DFT results

Ba2KRbBr6 (#146) was studied in r²SCAN+rVV10, where its shortest Ba–Br distance equals 3.18 Å, its shortest K–Br distance equals 3.25 Å and its shortest Rb–Br distance equals 3.35 Å.
Within DFT-r2SCAN, In2Ag3La (#12) is found to have a spectral width of the hyperbolic regime of 0.00 eV and an average imaginary part of the interband relative permittivity (800–2500 nm) of 45.
Sn2KCs2Br7 (#139) was studied in DFT-HSE06, where its calculated direct band gap equals 1.36 eV, its calculated E_g^SOC equals 1.14 eV and its calculated direct band gap with SOC equals 1.14 eV.
AgRh3La2Sb4 (#115) was studied in DFT-r2SCAN, where its Bader partial charge averaged over La sites equals 1.59 e, its Bader partial charge averaged over Rh sites equals -0.86 e, its Bader partial charge averaged over Ag sites equals -0.26 e and its Bader partial charge averaged over Sb sites equals -0.08 e.
AcCr(PO4)2 (P-3) was studied in r²SCAN+U, where its principal EFG component V_zz at the P site equals -0.24 ×10²¹ V/m² and its phosphorus electric field gradient (EFG) asymmetry parameter equals 0.00.
Within DFT-r2SCAN, PdCa2O4 (#55) is found to have an effective mass of electrons of 1.50 m0.
TiAcKS4 (#11) was studied in r²SCAN+rVV10, where its principal EFG component V_zz at the Ti site equals -3.44 ×10²¹ V/m², its titanium electric field gradient (EFG) asymmetry parameter equals 0.10, its Ti quadrupolar coupling magnitude equals 20.6 MHz and its highest Ti NQR frequency equals 4.40 MHz.
CoMnCaGe2 (#119) was studied in DFT-r2SCAN, where its Ge 4p orbital occupancy per atom equals 3.5 and its mean energy of the filled germanium 4p states measured from the Fermi level equals -3.08 eV.
Within DFT-r2SCAN, Ti5S4 (#87) is found to have a principal EFG component V_zz at the S site of 1.21 ×10²¹ V/m², a sulfur electric field gradient (EFG) asymmetry parameter of 0.38, a S quadrupolar coupling magnitude of 2.03 MHz and a highest S NQR frequency of 1.04 MHz.
Within DFT-r2SCAN, AlGa8Mg6 (#148) is found to have an imaginary part of the dielectric constant due to interband transitions at 0.5 eV of 196, an imaginary part of the dielectric constant due to interband transitions at 0.75 eV of 123, an imaginary part of the dielectric constant due to interband transitions at 1 eV of 72, an imaginary part of the dielectric constant due to interband transitions at 1.25 eV of 44, an imaginary part of the dielectric constant due to interband transitions at 1.5 eV of 30 and an imaginary part of the dielectric constant due to interband transitions at 2 eV of 16.
Within r²SCAN+rVV10 shifted to the HSE06 gap, CuLaSrTeS2 (#63) is found to have a calculated absorption onset relative to the band gap of 0.82 eV, a lowest photon energy with direct absorption coefficient α_dir ≥ 10 μm⁻¹ of 3.31 eV, a direct absorption coefficient at 589 nm of 0.30 per μm and a photovoltaic efficiency limit of a 0.5 μm film from direct optical transitions of 11.5 %.
Within r²SCAN+rVV10, La2Pd2Se (R-3m) is found to have a bulk modulus B of 76 GPa.
Co2HfMg (#225) was studied in DFT-r2SCAN, where its small-sphere absorption in water over the 400–700 nm range equals 14 μm²/μm³ and its small-sphere absorption in water over the 700–1350 nm range equals 4.8 μm²/μm³.
CuAg2P2O7 (#15) was studied in DFT-r2SCAN, where its magnetic moment equals 0.00 μB per atom.
Within DFT-r2SCAN, Pu3O4Te (#123) is found to have a Pu spin moment magnitude (with SOC) of 3.91 μB and a total m_s (with SOC) of 13.52 μB per formula unit.
Within r²SCAN+rVV10, PaCs3Se4 (#65) is found to have a mean Bader atomic volume of cesium of 40.6 Å³, a mean Bader atomic volume of protactinium of 21.0 Å³ and a mean Bader atomic volume of selenium of 40.7 Å³.